Computed values

At the HSE06 level, an Si-for-Ga substitution at a Ga dangling bond with three N back-bonds near the interface of Si3N4 on polar GaN surfaces (Si3N4/GaN interface 1, gallium-polar (0001) orientation of the GaN, 0.6 Å into the GaN) (remark: one site in one model) shows a d_min of the Si atom (bond to N, q = +1) of 1.782 Å, an IAO charge on the silicon atom (q = +1) of 1.07 e and a Hirshfeld spin population of the most spin-polarized atom, Si, charge state +1 of 0.53 μB.